Simulation summary

We ran LDA on Ti2NbMoSi8 in #21 (remark: doubtful: it includes the strain energy of another functional's geometry) and found that its enthalpy of mixing ΔH_mix from the F222 end members TiMoSi4 and TiNbSi4 is 2.967 meV per atom.